At the HSE06 on r2SCAN geometries level, an O atom (bonded to 1 In and 3 Zn; 3.02 Å from the defect) at interstitial H (charge -1; as H on metal; nearest metals Ga at 1.6 Å, In at 2.5 Å, In at 2.5 Å, Zn at 2.6 Å and Ga at 2.6 Å) in low-density a-InGaZnO<sub>4</sub> (ρ = 5.53 g/cm³) (remark: such values missed their lab check; a learned potential made the glass; usually not the lowest form at this charge) shows a C_Q (e²qQ/h) of ¹⁷O of 2.64 MHz.